First-principles data

Compound & Symmetry & Method & Result \\
\hline
K3AgPu2S6 & C2/m & r2SCAN+rVV10 & nearest neighbours (Pu–S) 2.70 Å; nearest neighbours (Ag–S) 2.82 Å; nearest neighbours (K–S) 3.09 Å \\
trigonal BiNiAtO$_{6}$ & #163 & r2SCAN+U & nearest neighbours (At–O) 2.01 Å; nearest neighbours (Ni–O) 2.05 Å; nearest neighbours (Bi–O) 2.36 Å \\
orthorhombic AuSb$_{2}$P & #25 & r²SCAN & nearest neighbours (Sb–P) 2.58 Å; nearest neighbours (Au–Sb) 2.81 Å \\
triclinic Ag$_{5}$CuBr$_{12}$ & #2 & r2SCAN+U+rVV10 & nearest neighbours (Cu–Br) 2.42 Å; nearest neighbours (Ag–Br) 2.58 Å \\
triclinic C$_{8}$H$_{12}$CuN$_{6}$O$_{4}$ & #2 & r2SCAN+rVV10 & nearest neighbours (C–H) 1.07 Å; nearest neighbours (O–N) 1.23 Å; nearest neighbours (C–N) 1.33 Å; nearest neighbours (Cu–N) 1.96 Å \\
monoclinic Au$_{4}$Sn & #12 & r²SCAN & nearest neighbours (Au–Sn) 2.90 Å; nearest neighbours (Au–Au) 2.91 Å \\
tetragonal Ti$_{4}$PdBi$_{2}$ & #140 & r²SCAN & nearest neighbours (Pd–Pd) 2.53 Å; nearest neighbours (Ti–Pd) 2.70 Å; nearest neighbours (Ti–Bi) 2.89 Å \\
CuMn2O6 & P-31m & r2SCAN+U & nearest neighbours (Mn–O) 1.87 Å; nearest neighbours (Cu–O) 2.02 Å \\
orthorhombic WO$_{2}$Cl$_{2}$ (tungstyl chloride) & #26 & r2SCAN+rVV10 & nearest neighbours (W–O) 1.75 Å; nearest neighbours (W–Cl) 2.30 Å \\
tetragonal Cu$_{5}$ZnSb & #123 & r²SCAN & nearest neighbours (Cu–Cu) 2.53 Å; nearest neighbours (Cu–Zn) 2.53 Å; nearest neighbours (Cu–Sb) 2.71 Å \\
cubic MnPd$_{6}$Pt & #225 & r²SCAN & nearest neighbours (Mn–Pd) 2.76 Å; nearest neighbours (Pd–Pt) 2.76 Å \\
tetragonal Ca$_{8}$Sb$_{4}$H$_{2}$O & #139 & r²SCAN & nearest neighbours (Ca–H) 2.27 Å; nearest neighbours (Ca–O) 2.32 Å; nearest neighbours (Sb–H) 3.14 Å; nearest neighbours (Ca–Sb) 3.15 Å \\